tetragonal CaSrO4 [#97], -1.5% uniaxial strain parallel to [001] by PBEsol → lowest optical phonon at the zone centre (negative if imaginary) 166.7 cm⁻¹
rhombohedral CoCu [#166] by MEAM (force field) → volume 11.6 Å³/atom
rhombohedral PbSnAs2 [#160] by PBE+D3(BJ) → energy of formation 0.09 eV/atom
monoclinic CoNiCu [#5] by PBE (remark: doubtful: it includes the strain energy of another functional's geometry) → energy of formation 0.11 eV/atom
tetragonal InHF2 [#123], -2.4% (001) biaxial strain, out-of-plane dimension fixed by PBEsol+D3(BJ) → theoretical band gap 1.10 eV
BiSbSe3, two-dimensional structure by r2SCAN (remark: doubtful) → ionization energy 5.85 eV
Cd6S3Se2Te [Cm], -1% uniaxial strain along [001] by PET-OMat-S (machine-learned potential) → volume 28.9 Å³/atom
tetragonal Cs6CdZnBr10 [#121] by PET-OMAD-S (machine-learned potential) → volume 38.5 Å³/atom
cubic perovskite CsCaF3 [Pm-3m] by PBE → mean electron mass 0.45 m_e
orthorhombic TiTaSi2 [#47] by PET-MAD-S 1.6 (machine-learned potential) (remark: without LO-TO splitting) → top optical phonon 408 cm-1
Li2AlPTe [P4/mmm] by PBEsol (remark: without LO-TO splitting) → top optical phonon 445 cm-1
monoclinic FeCoB2 [#11] by PBEsol → density of states within about 0.2 eV of the Fermi level 0.653 states/eV per atom, spin polarisation near the Fermi level -68.07 %, largest spin moment on one atom 1.069 μB
BiSbSe2Te, two-dimensional structure, biaxial strain ε_∥ = +3% by PBEsol → ionization energy 5.82 eV
cubic Sr2FeI6 [#225], P = 2 GPa by PET-OMat-S (machine-learned potential) → volume 33.3 Å³/atom
K2SbNbO6 [Pm], +4.5% shear strain between [100] and [010] by PBE0@PBE → theoretical band gap 3.20 eV
hexagonal molybdenum ditelluride, (0001)-plane biaxial strain: +1.5% by rev-vdW-DF2 → energy relative to the unstrained cell 4.995 meV/atom, mean in-plane stress, positive in tension 2.141 GPa
RhIrAl2 [P4/mmm], on the lattice of RhCoAl2 by PBEsol → density of states within about 0.2 eV of the Fermi level 0.240 states/eV per atom, mean Fermi velocity 4.738 10⁵ m/s
rocksalt titanium carbide by PBEsol → lattice constant a 4.295 Å, density 5.021 g/cm³, mean distance to the nearest neighbour 2.147 Å, shortest distance from C to its first shell of neighbours 2.147 Å, longest distance from C to its first shell of neighbours 2.147 Å; vs expt.: a = 4.329 Å (face-centred cubic), density = 4.92 g/cm³ (face centered cubic)
rhombohedral Ru4GeSi3 [#146], (11-20)-plane biaxial strain: +2.4% by PBEsol → energy relative to the unstrained cell 18.51 meV/atom, mean in-plane stress, positive in tension 9.032 GPa
trigonal WMoAl10 [#149] by PBEsol → density of states within about 0.4 eV of the Fermi level 0.189 states/eV per atom
tetragonal PdPb2 [#140], +1% (001) biaxial strain, out-of-plane dimension fixed by optB86b-vdW → density of states within about 0.2 eV of the Fermi level 0.497 states/eV per atom, energy relative to the unstrained cell 2.420 meV/atom, mean in-plane stress, positive in tension 1.613 GPa
monoclinic Na3In2Cl5 [#12] by PBE0@PBE → theoretical smallest direct gap 4.413 eV
trigonal SnPb5C4Ge2 [#156], P = 2 GPa by PBEsol → density of states within about 0.4 eV of the Fermi level 0.241 states/eV per atom
ScAl3N4 [Cm] by GLLB-SC → hole mass (harmonic mean over directions) 2.929 m_e